Simulation summary

optB88-vdW//rev-vdW-DF2 run on N2O* dissociating to NO* + N* on Ru(0001) at 3.1 Me-amd/nm², 1.59 nm² cell, Me-amd: N,N'-dimethylacetamidinate (remark: not checked against measurements; the layer rearranges into a higher form than its reference, and a lower one may exist) finished: reaction energy (each species adsorbed separately) = -2.24 eV
RPBE//rev-vdW-DF2 run on HCOOH* → COOH* + H* on acac-precovered Rh(211) (1.7 acac/nm²), 1.78 nm² cell, acac: acetylacetonate (remark: any barrier to entering the layer is left out; no saddle, as the path falls straight to the products) finished: energy of the proposed path's top relative to the gas-phase reactant = 0.08 eV
harmonic transition-state theory on rev-vdW-DF2 run on the reaction Mo(CH2CHCH2)Cp(CO)2* → Mo(cyclo[CCHCHCHCH])(CH2CHCH2)(CO)2* + H* on Mo(110) precovered with 9.1 NH per nm², 1.75 nm² cell (remark: this method missed its lab check on clean surfaces' barriers; the layer has a lower arrangement that the search missed; the barrier may be too high, as the path starts above the reactants' lowest state; the layer rearranges into a higher form than its reference, and a lower one may exist; may be too fast, as any rise to the separated fragments isn't counted) finished: log10 of the forward rate constant in s⁻¹ (200 °C) = -11.2, log10 of the forward rate constant in s⁻¹ (300 °C) = -6.9, log10 of the forward rate constant in s⁻¹ (400 °C) = -3.9, log10 of the reaction probability per collision from the gas (300 °C, if the layer doesn't block it) = -1.1
LAK on r2SCAN geometries run on amorphous Ga-Zn oxide (Ga:Zn = 1:1), O atom (bonded to 1 Ga and 3 Zn; 3.50 Å from the defect) at interstitial H (charge -1; as a hydroxyl; nearest metals Zn at 2.3 Å, Zn at 2.5 Å, Zn at 2.6 Å, Zn at 2.6 Å and Ga at 2.8 Å) (remark: such values missed their lab check; a learned potential made the glass; metals trap two of the electrons) finished: quadrupole coupling C_Q of ¹⁷O = 1.04 MHz
r2SCAN+rVV10//rev-vdW-DF2 run on surface reaction SiH2Cl2_ad → SiHCl2_ad + H_ad on Si-terminated Mo3Si(110) in the presence of 5.9 coadsorbed I per nm², supercell area of 1.35 nm² (remark: the same calculation in rev-vdW-DF2 missed its lab check on clean surfaces' barriers; any barrier to entering the layer is left out) finished: energy of the transition state relative to the gas-phase reactant = 0.87 eV
ωB97M-V/C-PCM//B3LYP-D4 run on aqueous-phase reaction SiF3-SiF3 + OH⁻ (Si–Si cleavage, Si cluster model), plus 3 explicit H2O, etchant conc. 1 M, proceeding associatively on a path other than the lowest found (remark: this method missed its lab check) finished: Gibbs energy barrier at 25 °C (largest rise from the reactants or any minimum reached first) = 45.7 kJ/mol
r2SCAN+rVV10 run on H2O2 adsorbed on Si(111), with one Cl on each top Si atom, coverage 0.87 per nm², intact (remark: at best metastable, as a reacted form is lower in r2SCAN+rVV10) finished: shortest nonbonded distance from adsorbate H to surface Cl = 2.62 Å, largest change in O-H bond length on adsorption = 0.003 Å, largest change in O-O bond length on adsorption = 0.000 Å
rev-vdW-DF2//r2SCAN+rVV10 run on a-Si2N2O (1.7 NH2 nm⁻², 3.4 OH nm⁻², 3.4 NH nm⁻²), etch step (*N)(*O)2Si(NH2) + HF(g) + HF(g) → (*N)(*O)SiF(NH2) + *OH + HF(g) (HF breaking the Si-O back bond, with a second HF as the proton's relay), 1.18 nm² slab cell, reaction at the Si with starting bonds of 1.63 and 1.64 Å to O and 1.71 and 1.72 Å to N, of which the 1.63 Å one is cleaved (remark: r2SCAN+rVV10 missed its lab check on barriers; a higher saddle may lie on the way; its edge-sharing tetrahedra may be unusually reactive; one patch of a glass that a learned potential made; one site of one small amorphous model; the surface is metastable, as it has a lower form) finished: activation barrier (from the adsorbed state) = 1.21 eV, transition-state energy (relative to the separated reactants) = -0.51 eV, reverse barrier (from the adsorbed products) = 0.49 eV